Formula  Space group  System  Method  Remark  Result
NiAl  Pm-3m  Nb atom occupying an Al lattice site (Nb_Al)  optB86b-vdW on r2SCAN geometries  not checked against measurements  dissolution energy of Nb with elemental bulk Nb and Al as reference states 1.48 eV
amorphous oxide of In and Ga in the atomic ratio 1:1  -  O atom (bonded to 3 In; 3.47 Å from the defect) at an O vacancy with one H 2.4 Å away (charge -1; as H on metal; the missing O was bonded to 1 In and 2 Ga; the metals nearest to the vacant site are Ga at 1.3 Å, In at 1.9 Å, Ga at 2.2 Å, Ga at 3.6 Å and In at 3.6 Å)  HSE06 on r2SCAN geometries  such values missed their lab check; a learned potential made the glass; metals trap two of the electrons, and in HSE06 such forms are almost never as stable as charge +1  ¹⁷O QCC (C_Q) 5.45 MHz
gas-phase dissociative ionization e⁻ + Co(CO)2(NO)(SMe2) → Co(CO)2(NO)⁺ + Me2S + 2 e⁻  -  -  B2GP-PLYP-D3(BJ)//ωB97X-D3(BJ)  not checked against measurements  reaction threshold energy from thermochemistry at 0 K 8.62 eV
a-In–Ga–Zn–O with cation ratio In:Ga:Zn = 3:2:1  -  O atom (bonded to 2 In and 1 Ga at 1.82 to 2.14 Å), defect-free, melt-quenched sample 3  r²SCAN  such values missed their lab check; a learned potential made the glass  ¹⁷O QCC (C_Q) -4.15 MHz; asymmetry parameter η of the electric field gradient tensor 0.87
(101)-oriented alpha-cristobalite SiO2 with 4.9 Q3 Si-OH surface sites per nm²  -  band of the O-H stretch of weakly hydrogen-bonded OH bonded to Hf and Si (one mode per cell) at the reacting site after the step O-HfCl3* + H → O-HfCl2* + HCl (earlier: HfCl4 binds at O-H and loses Cl as HCl), in-plane cell area of 1.6 nm²  r2SCAN+rVV10  not checked against measurements; the product may have lower forms  surface-normal component of the infrared intensity per cell 0.7 km/mol
ordered Hf0.5Zr0.5O2  Pc  defect pair of a Sr atom occupying a Hf lattice site and a W atom occupying a Hf lattice site (Sr_Hf–W_Hf), defect with net charge 0 in the polar orthorhombic polymorph, (001) planes occupied alternately by hafnium and zirconium  r²SCAN  -  Bader charge on a single O atom at 3.2 Å from the defect centre, the higher of 2 distinct values there -1.25 e; atoms-in-molecules (AIM) charge of one oxygen atom 3.7 Å from the defect's center -1.24 e; atoms-in-molecules (AIM) charge of one oxygen atom 3.8 Å from the defect's center -1.34 e; atoms-in-molecules (AIM) charge of one oxygen atom 3.9 Å from the defect's center -1.31 e; atoms-in-molecules (AIM) charge of one oxygen atom 4.0 Å from the defect's center -1.32 e; atoms-in-molecules (AIM) charge of one oxygen atom 4.2 Å from the defect's center -1.32 e
Ni2Si  Pnma  Cd atom occupying a Si lattice site (Cd_Si), chemical potentials bounded by the elemental phases or spontaneous vacancy formation, competing compounds not considered  r²SCAN  not checked against measurements  solution energy of Cd under Ni-rich conditions, relative to bulk Cd 0.67 eV; solution energy of Cd under Si-rich conditions, relative to bulk Cd 2.25 eV
reaction Rh(Cp)* + O* → Rh(cyclo[CCHCHCHCH])* + OH* on Rh(100)  -  -  harmonic transition-state theory on optB88-vdW//rev-vdW-DF2  the same calculation in rev-vdW-DF2 missed its lab check on barriers; an adsorbate's ring lies on the surface, and has nearly left its metal  log10 of the backward rate constant in site⁻¹ s⁻¹ at 300 °C and unit coverages 0.4